Calculations on MgKSb [P4/nmm, no. 129] (on the lattice of KCdSb) with DFT-PBEsol yield a mean distance to the nearest neighbour of 3.138 Å and a mean distance from the Mg site to its 4 nearest neighbours of 2.912 Å. Calculations on BiLuSr2O6 [Fm-3m, no. 225] with DFT-HSE06 yield a calculated band gap of 3.83 eV.